1. Pca2_1 HfO2 (011) slab in vacuum (8 cation layers), polarization along c, NH substituted for O on both surfaces, 3 per surface per 37 Å² cell: HSE06 on r²SCAN+rVV10 geometries (remark: this method missed its lab check; sensitive to the arrangement of H; the k-mesh can miss a band edge) bulk-referenced ionization potential of the positively polarized surface 5.53 eV, bulk-referenced ionization potential of the negatively polarized surface 6.91 eV
2. Pca2_1 ZrO2 (100) slab in vacuum (4 cation layers), without surface passivation, polar axis along [001]: HSE06 on r²SCAN+rVV10 geometries (remark: this method missed its lab check; it may have no barrier to the lower form; only metastable; the k-mesh can miss a band edge) ionization energy from the bulk VBM at the surface with the higher vacuum level 8.84 eV, ionization energy from the bulk VBM at the surface with the lower vacuum level 8.46 eV
3. free-standing (110) slab of tetragonal (P42/nmc) Hf0.5Zr0.5O2 with 6 cation layers, indexed on a 3.6 × 3.6 × 5.2 Å cell, Hf and Zr in alternate planes, at +3% biaxial strain, bare, held to its symmetry: one-shot HSE06 on r²SCAN+rVV10 orbitals and geometries (remark: not checked against measurements; keeps its phase only while its symmetry is held; the k-mesh can miss a band edge) energy from the valence band maximum to the vacuum level (average of both surfaces) 7.80 eV, average electron affinity (EA) of the top and bottom surfaces 3.06 eV, calculated energy band gap (counting any surface states) 4.74 eV